r2SCAN+D3(BJ) run on BiPOS2 (space group P4/nmm, no. 129) finished: heat of formation = -0.53 eV/atom
HISS run on La2CCl2 (space group P-3m1, no. 164) finished: calculated E_gap = 1.40 eV
PET-OMat-S (machine-learned potential) run on Pd9NiCu2 (space group P4/mmm, no. 123) finished: elastic modulus C44 = 76.39 GPa, ν_VRH = 0.366, polycrystalline longitudinal sound velocity = 4.559 km/s, vt (polycrystal) = 2.098 km/s, Debye temperature ΘD from the average sound velocity = 289.1 K
r²SCAN run on Pb4GeS5 (space group I4) finished: average volume per atom = 25.7 Å3/atom